DFT results

Al2 Ge1 In2 Mg1 O8 in Cm, monoclinic was studied in r²SCAN, where its reciprocal of the direction-averaged inverse hole effective mass equals 1.689 mₑ.

C3H3BrO2 in Cmc2_1, orthorhombic (external pressure of 2 GPa) was studied in r2SCAN+D3(BJ), where its reciprocal of the direction-averaged inverse hole effective mass equals 3.335 mₑ and its median ħω of optical transitions equals 8.684 eV.

B2 O7 Pb2 Si1 in P-42_1m, tetragonal was studied in SCAN, where its reciprocal of the direction-averaged inverse hole effective mass equals 1.792 mₑ.

C2 Ca1 O6 Sn1 in R-3, rhombohedral (+3% equibiaxial strain in (0001), other strain components zero) was studied in PBEsol (remark: doubtful), where its reciprocal of the direction-averaged inverse hole effective mass equals 2.555 mₑ.

Within r2SCAN+D3(BJ)-ATM, C6H11AuCl2S3 in P2_12_12_1, orthorhombic (uniaxial strain ε = -1% along [001]) is found to have a reciprocal of the direction-averaged inverse hole effective mass of 4.826 mₑ.

Pt1 S6 Se2 Zr3 in P3m1, trigonal was studied in r2SCAN+D3(BJ), where its reciprocal of the direction-averaged inverse hole effective mass equals 2.029 mₑ.

Within LDA, K2 Nb1 S4 V1 in P-6m2, hexagonal (remark: doubtful: the gap is so narrow that the bands may be inverted) is found to have a reciprocal of the direction-averaged inverse hole effective mass of 0.615 mₑ.

Experiment gives unstrained Pb1 S1 (halite, Fm-3m) a hole mass of 0.1 m_e (density-of-states). Pb1 S1 in P6_3mc, hexagonal (under biaxial strain of -1% in the (0001) plane) was studied in rev-vdW-DF2 (remark: doubtful: the gap is so narrow that the bands may be inverted), where its reciprocal of the direction-averaged inverse hole effective mass equals 0.231 mₑ.

Within LDA, C10H8As3O6V in C2 (remark: doubtful) is found to have a reciprocal of the direction-averaged inverse hole effective mass of 3.721 mₑ.

C24H56BiI9N4 in P-1, triclinic (+3% axial strain along [010] at fixed cross-section) was studied in r2SCAN+SOC, where its reciprocal of the direction-averaged inverse hole effective mass equals 4.038 mₑ.

Within r2SCAN+D3(BJ), CCl2Se4 in Pna21 (remark: doubtful: it relaxed to a cell whose proportions differ from the given one's by over 8%) is found to have a reciprocal of the direction-averaged inverse hole effective mass of 4.862 mₑ.

ordered CdS0.25Se0.75 in Pmm2, orthorhombic was studied in PBEsol+D3(BJ), where its reciprocal of the direction-averaged inverse hole effective mass equals 0.173 mₑ.